PBEsol run on MgTaPt2 [P4/mmm] finished: heat of formation = -0.75 eV/atom
SevenNet-0 (machine-learned potential) run on trigonal ScNaS2O8 [P-3m1, trigonal] finished: heat of formation = -2.03 eV/atom
SOGGA run on tetragonal gadolinium niobate [I41/amd, tetragonal] finished: heat of formation = -3.08 eV/atom
r2SCAN run on tetragonal Pd2LaMg [P4/mmm, tetragonal] finished: heat of formation = -0.69 eV/atom
LDA run on Ti2TaBi [P4/mmm] finished: heat of formation = -0.15 eV/atom
PBEsol run on tetragonal RhMoZrHf [P4mm, tetragonal] finished: heat of formation = -0.48 eV/atom
SCAN run on tetragonal Al2ZnAgY [I4mm, tetragonal] (remark: doubtful: it includes the strain energy of another functional's geometry) finished: heat of formation = -0.49 eV/atom
PET-MAD-S 1.6 (machine-learned potential) run on hexagonal GaInBP3 [P63mc, hexagonal] finished: heat of formation = -0.12 eV/atom
PBEsol run on Cd2YSbO6 [R3] finished: heat of formation = -1.91 eV/atom
mBEEF run on rhombohedral Al4HgSb4S [R3m, rhombohedral] finished: heat of formation = -0.33 eV/atom
optB86b-vdW run on tetragonal FeAgSb [P4/nmm, tetragonal] (remark: doubtful: it includes the strain energy of another functional's geometry) finished: heat of formation = 0.14 eV/atom
r2SCAN+D3(BJ) run on trigonal Au9Ti2Hf [P-3m1, trigonal] finished: heat of formation = -0.17 eV/atom
MACE-MPA-0 (machine-learned potential) run on rhombohedral SrAg4As2 [R-3m, rhombohedral] finished: heat of formation = -0.32 eV/atom
PET-OMat-S (machine-learned potential) run on NaCaSb [F-43m] finished: heat of formation = -0.76 eV/atom
PBEsol run on orthorhombic Cs2SbF5 [Cmcm, orthorhombic] finished: heat of formation = -2.64 eV/atom
PBEsol run on tetragonal K2SCl4Br2 [I4/m, tetragonal] finished: heat of formation = -1.04 eV/atom
rVV10 run on monoclinic NaSbOCl4 [C2/m, monoclinic] finished: heat of formation = -1.24 eV/atom
SOGGA11 run on rhombohedral AlCuF6 [R-3, rhombohedral] finished: heat of formation = -2.13 eV/atom
GAM run on K3BrCl2F6 [C2/m] (remark: doubtful: it includes the strain energy of another functional's geometry) finished: heat of formation = -1.74 eV/atom
PET-OMat-S (machine-learned potential) run on tetragonal GaVHf [P4/nmm, tetragonal] finished: heat of formation = -0.34 eV/atom
MACE-MPA-0 (machine-learned potential) run on monoclinic Zn3Mg3SSe2Te3 [Pm, monoclinic] finished: heat of formation = -0.82 eV/atom
PBEsol run on LiScAuTl [F-43m] finished: heat of formation = -0.51 eV/atom
MS-B86bl run on rhombohedral AlZn2Y [R-3m, rhombohedral] (remark: doubtful: it includes the strain energy of another functional's geometry) finished: heat of formation = -0.34 eV/atom
PBEsol run on orthorhombic CuAuAgSbSe4 [P222, orthorhombic] finished: heat of formation = 0.06 eV/atom
BLYP run on rhombohedral Pb5SiC2 [R3m, rhombohedral] finished: heat of formation = 0.85 eV/atom
SOGGA run on triclinic SnAg2BaS3Se [P1, triclinic] finished: heat of formation = -0.75 eV/atom
HSE06 run on Sn5S3Se2 [R-3m] finished: heat of formation = -0.36 eV/atom
BLYP run on hexagonal TiHfCN [P-6m2, hexagonal] (remark: doubtful: it includes the strain energy of another functional's geometry) finished: heat of formation = -1.12 eV/atom
BEEF-vdW run on monoclinic Hf2GeSiO8 [C2/m, monoclinic] finished: heat of formation = -2.73 eV/atom
LAK run on triclinic PbCdMgSiPAs3 [P1, triclinic] finished: heat of formation = -0.23 eV/atom
PBEsol+D3(BJ) run on ZnIn2SnO6 [R3] (remark: doubtful: it includes the strain energy of another functional's geometry) finished: heat of formation = -1.67 eV/atom
r2SCAN+D4 run on monoclinic Al2Ga2TeSe5 [Cm, monoclinic] (remark: doubtful: it includes the strain energy of another functional's geometry) finished: heat of formation = -0.74 eV/atom